Simulation summary

DFT (PBEsol) predicts that a neutral germanium monovacancy (V$_\text{Ge}$) (next to 1 Ge and 4 Mn) in La$_2$Mn$_3$ZnGe$_4$ in P-4m2, #115 (supercell of 30 atoms) has a DOS within ~0.4 eV of E$_F$ of 0.707 states/eV per atom, a degree of spin polarisation around E$_F$ of -26.92 %, a net spin magnetic moment per cell of 24.67 μB and a maximum spin magnetic moment on a single atom of 3.281 μB.
DFT-LDA predicts that a neutral bromine monovacancy (V$_\text{Br}$) in a sheet of YBr$_3$ (supercell of 32 atoms) has a net spin magnetic moment per cell of 0.999 μB.
MACE-MPA-0 (machine-learned potential) gives Rh$_6$Al$_2$B in Fm-3m, #225 a formation energy per atom of -0.55 eV/atom.
DFT (r2SCAN) predicts that a (001) film of Ni$_5$GeAs$_2$ (about 11 Å thick, orientation given in the ordered crystal's axes, with phosphorus in place of the outermost arsenic) has a DOS within ~0.2 eV of E$_F$ of 0.576 states/eV per atom.
TASK predicts that KRbSe2O8F2 in P1 has a calculated band gap of 4.08 eV.
MS0 predicts that Ti5NbC2 in Pm has a DOS within ~0.4 eV of E$_F$ of 0.749 states/eV per atom.
DFT (r2SCAN) gives a neutral gallium monovacancy (V$_\text{Ga}$) (site 4 of 4) in ScGa$_4$Al$_3$N$_8$ in Cm, #8 (supercell of 32 atoms) a net spin magnetic moment per cell of 3 μB and a maximum spin magnetic moment on a single atom of 0.580 μB.
DFT (PBEsol) predicts that In$_5$PAs$_2$Sb$_2$ in I-4m2, #119 (remark: without LO-TO splitting) has an ω$_{max}$(Γ) of 284 cm-1.
r²SCAN+D3(BJ) gives a sheet of HfZrSnS$_6$ in R3, #146 (number of layers: 3) a cleavage energy E$_{cl}$ of 0.33 J/m².
BEEF-vdW predicts that Ta$_4$W$_5$Mo(110) in P4/mmm, #123 (9.0-Å-thick slab) has a DOS within ~0.2 eV of E$_F$ of 0.730 states/eV per atom.
PET-OMAD-S (machine-learned potential) gives Pd3AuP8 in R-3 an elastic stiffness coefficient c$_{44}$ of 88.08 GPa and an isotropic Poisson ratio (VRH) of 0.289.
DFT (r2SCAN) predicts that Sr$_3$LaMgIn$_3$ in R3m, #160 has a formation energy per atom of -0.45 eV/atom.
DFT (PBEsol) predicts that Mg$_5$Zn$_4$ in I4/mmm, #139 has a frequency of the lowest Γ-point optical mode (negative values denote imaginary frequencies) of 58.31 cm-1.
DFT (PBEsol) predicts that La$_5$Pd$_2$Al in Fmmm, #69 has a DOS within ~0.4 eV of E$_F$ of 1.180 states/eV per atom.
DFT (r2SCAN) gives Ag substituting for Rh in RuRhGa2 in P4/mmm (1 in 8) a cell length a of 4.228 Å, a lattice parameter c of 3.040 Å, an average distance from the dopant site to its 8 nearest neighbors of 2.676 Å and a relative variation of the volume per atom of 1.010 %.
DFT-LDA gives HfFeGe(100) in I4/mmm, #139 (7.5-Å-thick slab) a DOS within ~0.2 eV of E$_F$ of 0.794 states/eV per atom, a degree of spin polarisation around E$_F$ of -18.13 % and a maximum spin magnetic moment on a single atom of 1.813 μB.
DFT-LDA predicts that a (100) film of TiFePt$_2$ (film thickness ca. 8 Å, Miller indices {110} referred to the underlying tetragonal lattice) (remark: doubtful) has a DOS within ~0.2 eV of E$_F$ of 1.012 states/eV per atom, a degree of spin polarisation around E$_F$ of -52.19 % and a maximum spin magnetic moment on a single atom of 2.931 μB.
DFT (PBEsol) predicts that MoPtNi$_2$(100) in I-4m2, #119 (5.4-Å-thick slab) has a WF of 4.98 eV.
optPBE-vdW predicts that a sheet of ZrTi2SnSe8 in P2/m (2 layers) (remark: doubtful) has a WF of 5.87 eV.
hybrid DFT (HSE06) predicts that a substitutional lithium impurity at the copper site (Li$_\text{Cu}$) in L12 PtCu$_3$ (1 out of 24) has a ΔE$_{sub}$ of -0.54 eV.
DFT-LDA predicts that the (11-20) surface of CaZnOS in P63mc (7.5 Å film) has an electron affinity χ of 2.70 eV.
hybrid DFT (HSE06) predicts that Hf$_6$CuZn$_5$(001) in Immm, #71 (20.7-Å-thick slab) (remark: doubtful: it includes the strain energy of another functional's geometry) has an E$_{surf}$ of 1.90 J/m².
hybrid DFT (HSE06) gives a neutral niobium antisite on the tantalum site (Nb$_\text{Ta}$) in Ta$_2$Nb$_5$ in C2/m, #12 (supercell of 28 atoms, under niobium-rich conditions) (remark: doubtful: it includes the strain energy of another functional's geometry) a defect formation enthalpy ΔH$_f$ of 0.02 eV.
r²SCAN+SOC gives Nb$_4$VGa$_3$(101) in I4/mcm, #140 (6.7-Å-thick slab) a WF of 3.85 eV.
DFT (r2SCAN) gives Co$_2$Ni$_7$(11-20) in P-31m, #162 (4.2-Å-thick slab) an average nearest-neighbor distance of 2.368 Å, a distance between the top and bottom atomic planes of the slab of 3.291 Å and a minimum nearest-neighbour distance of 2.328 Å.
DFT (PBEsol) predicts that a neutral manganese monovacancy (V$_\text{Mn}$) (site 2 of 2) in RuMn$_3$S$_6$ in R-3, #148 (supercell of 30 atoms) (remark: not the ground state) has an average nearest-neighbor outward relaxation at the defect site of -0.014 Å and a maximum change in position of a host atom of 0.207 Å.
HISS+SOC gives RbSb$_2$Se$_4$(001) in P-1, #2 (9.3-Å-thick slab) an ionization potential of 5.79 eV.
DFT (PBEsol) gives a neutral indium monovacancy (V$_\text{In}$) in InAl$_2$BN$_4$ in P-42m, #111 (32-atom cell, chemical potentials of the pure elements) a defect formation enthalpy ΔH$_f$ of 4.32 eV.
hybrid DFT (HSE06) predicts that the (110) surface of Sn2GeSi2 in C2/m (8.2 Å film, hydrogen-capped) (remark: doubtful: it includes the strain energy of another functional's geometry) has a surface energy γ relative to the bulk crystal and gas-phase H$_2$ of 0.285 J/m².
optB88-vdW gives a neutral tellurium antisite on the cadmium site (Te$_\text{Cd}$) in Mg$_2$Cd$_2$HgTe$_5$ in C2, #5 (30-atom cell, chemical potentials of the pure elements) (remark: doubtful: it includes the strain energy of another functional's geometry) a defect formation enthalpy ΔH$_f$ of 2.38 eV.
HSEsol gives PdNiIn$_3$(10-10) in P-3m1, #164 (11.5-Å-thick slab) a DOS within ~0.2 eV of E$_F$ of 0.357 states/eV per atom.
DFT (r2SCAN) predicts that Pd$_3$Ni(0001) in P6$_3$/mmc, #194 (8.8-Å-thick slab) has a magnetic moment per atom of 0.53 μB per atom.